Computed values

Q: What does r²SCAN+rVV10 give for K2ScHCl6 [C2/m]?
A: The quadrupole coupling size (Sc) is 20.8 MHz, the highest NQR line (Sc) is 4.07 MHz, the field gradient Vzz (H) is 0.52 ×10²¹ V/m², the field gradient's asymmetry (H) is 0.15, the quadrupole coupling size (H) is 0.036 MHz and the highest NQR line (H) is 0.028 MHz.